Formula & Space group & Case & Method & Result & expt. \\
\hline
LiV2ReO9 & P4/n & compare: mixture & RPBE against the same mixture & energy in RPBE above the mixture of its competing phases 35 meV per atom & - \\
ZnS$_{2}$O$_{4}$ & C2/c & gap: G0W0 & the Bethe-Salpeter equation (on r2SCAN's bands) & binding energy of the lowest singlet exciton by the Bethe-Salpeter equation 0.507 eV; height of the first bright exciton above the lowest singlet 0.000 meV; separation of the lowest singlet from the first that isn't dark 0.000 meV; total oscillator strength of the first bright exciton 2.41 per nm³; best-polarised oscillator strength of the first bright exciton 7.2 per nm³; height of the lowest singlet exciton above the lowest triplet 1084.3 meV & - \\
CsHICl & Pbcm & - & DFT-r2SCAN & electronic permittivity by r2SCAN 2.83 & - \\
Ag$_{2}$TaNbO$_{6}$ (silver tantalum niobium oxide) & R3 & - & DFT-r2SCAN & density 7.98 g/cm³; energy above competing phases 10 meV/atom; cohesive energy 5.87 eV/atom & - \\
B$_{4}$N$_{3}$F$_{3}$ & P-62m & - & r2SCAN+rVV10 & density 2.46 g/cm³; energy above competing phases 22 meV/atom; cohesive energy 6.25 eV/atom & - \\
CsScO$_{2}$ (cesium scandium oxide) & R-3m & - & DFT-r2SCAN & Fröhlich coupling α of the electrons 2.17; binding of the electrons' large polaron 134.6 meV; Fröhlich coupling α of the holes 3.65; binding of the holes' large polaron 237.4 meV; mean energy of the longitudinal polar phonons 61 meV; electronic permittivity behind the polarons 4.18 & - \\
YZn$_{12}$ intermetallic & I4/mmm & - & DFT-r2SCAN & density 7.40 g/cm³; energy above competing phases 0 meV/atom; cohesive energy 1.89 eV/atom; states at Fermi level 0.18 per eV per atom & - \\
Hg$_{2}$SO$_{4}$ & C2 & - & r2SCAN, on the structure from HSE06, of the electrons alone, at long wavelengths & refractive index in r2SCAN 1.888; birefringence in r2SCAN 0.482 & Hg2SO4 (P2/c): refractive index 1.81 (at 589 nm, middle principal value) \\